Simulation summary

Within GGA-PBEsol, wurtzite Al0.67Sc0.33N with Y on 8.33% of the cation sites (stress-free, one quasi-random Al28Sc16Y4N48 cell, lowest unconstrained path found for polarization reversal in 48 formula units) (remark: not checked against measurements) is found to have a barrier height for polarization switching of 54.4 meV per formula unit.
Within GGA-PBEsol, polar orthorhombic (Pca21) HfO2 with Y on 12.5% of the cation sites and Nb on 12.5% of the cation sites (stress-free, one quasi-random Hf24Y4Nb4O64 cell, uniform polarization reversal through the tetragonal structure) (remark: not checked against measurements) is found to have a barrier height for polarization switching of 48.4 meV per formula unit, an energy of the switched state referenced to the as-built state, dopants staying on the same sites of -2.7 meV per formula unit and a switched charge density along c divided by two (P_s) of 53.9 μC cm⁻².
Within DFT-LDA, Mg/Ta co-substituted wurtzite AlN with cation-site fractions of 16.7% Mg and 8.33% Ta ((0001) film at 0% biaxial strain, one quasi-random Al36Mg8Ta4N48 cell, lowest unconstrained path found for polarization reversal in 48 formula units) (remark: not checked against measurements) is found to have a barrier height for polarization switching of 82.2 meV per formula unit.
HfO₂ (polar orthorhombic Pca2₁) doped with Sr on 3.12% of the cation sublattice and charge-balanced by vacancies on 1.56% of O sites ((111) film at -1% biaxial strain, one quasi-random Hf31SrO63 cell, uniform polarization reversal with the polar and spacer layers swapping roles) was studied in r²SCAN (remark: not checked against measurements), where its barrier height for polarization switching equals 73.2 meV per formula unit, its energy of the switched state referenced to the as-built state, dopants staying on the same sites equals 25.8 meV per formula unit and its switched charge density along c divided by two (P_s) equals 49.3 μC cm⁻².